{"formula": "Na2TcCl6", "sg": "No. 148", "xc": "r2SCAN+rVV10", "ρ_calc [g cm⁻³]": 2.76, "atomisation energy per atom [eV/atom]": 3.43}
{"formula": "K2MgFeH6", "sg": "No. 225", "xc": "r2SCAN meta-GGA", "ρ_calc [g cm⁻³]": 2.53, "decomposition energy (negative if stable) [meV/atom]": 123, "atomisation energy per atom [eV/atom]": 2.36}
{"formula": "Ta2VCo", "sg": "Fm-3m", "xc": "r2SCAN meta-GGA", "ρ_calc [g cm⁻³]": 13.10, "decomposition energy (negative if stable) [meV/atom]": 105, "atomisation energy per atom [eV/atom]": 6.40, "electronic density of states at the Fermi level N(E_F) [per eV per atom]": 0.54}
{"formula": "LaVOSe2", "sg": "C2/m", "xc": "r2SCAN meta-GGA", "ρ_calc [g cm⁻³]": 6.23, "decomposition energy (negative if stable) [meV/atom]": 4, "atomisation energy per atom [eV/atom]": 5.52, "electronic density of states at the Fermi level N(E_F) [per eV per atom]": 0.08}